DFT results

crystal	symmetry	experiment	functional	result
lithium chromium technetium oxide LiCrTc2O6	R3, #146	-	r2SCAN meta-GGA	enthalpy of formation -1.93 eV per atom
Be2PN3	Cmc21, #36	-	r2SCAN meta-GGA	net magnetization 0.00 μ_B/atom
EuNi2Pt3 intermetallic	P6/mmm, #191	-	r2SCAN meta-GGA	max. atomic moment 6.69 Bohr magnetons; magnetic polarization J 0.59 T; absolute DOS spin polarization at EF 53 %
KYCo2O5	P4/mmm	-	r²SCAN+U+rVV10	magnetic polarization J 0.00 T; FM stabilisation energy against the most favourable competing order -371 meV per magnetic atom
Sr2BN2F	P4/nmm, #129	-	r2SCAN meta-GGA	calculated energy gap 2.62 eV
NiZrF6	Fm-3m	-	r2SCAN meta-GGA	average volume per atom 16.0 Å^3/atom
Cr(SO4)F	I-4, #82	-	r2SCAN meta-GGA	D_calc 3.80 g cm⁻³; energy above the convex hull of competing phases 41 meV per atom; cohesive energy per atom 4.63 eV per atom
HfFeRh2 intermetallic	Fm-3m, #225	-	r2SCAN meta-GGA	D_calc 12.03 g cm⁻³; cohesive energy per atom 6.03 eV per atom; DOS at the Fermi level 1.033 per eV per atom
LaP	Cmcm	LaP (NaCl type, Fm-3m): formation enthalpy -72.2 kcal/mol	GGA-PBE	enthalpy of formation -1.41 eV per atom
LaZnSn intermetallic	P63/mmc, #194	-	r2SCAN meta-GGA	bulk modulus K 64 GPa
LuWO4Cl	P-1, #2	-	r²SCAN+rVV10	enthalpy of formation -2.83 eV per atom
La2TeI4	C2/m, #12	-	HSE06 hybrid DFT	calculated energy gap 1.70 eV
LaCeOs4 intermetallic	R-3m, #166	-	r2SCAN meta-GGA	D_calc 15.40 g cm⁻³; cohesive energy per atom 6.86 eV per atom; DOS at the Fermi level 0.74 per eV per atom
rubidium magnesium tin selenide Rb2MgSnSe4	I-42m, #121	-	r²SCAN+rVV10	D_calc 4.44 g cm⁻³; energy above the convex hull of competing phases -17 meV per atom; cohesive energy per atom 3.40 eV per atom
Pb2PdBr6	P21/c	-	r²SCAN+rVV10	average volume per atom 29.1 Å^3/atom
Tl2Ca3(CN2)4	C2/m, #12	-	r²SCAN+rVV10	average volume per atom 16.3 Å^3/atom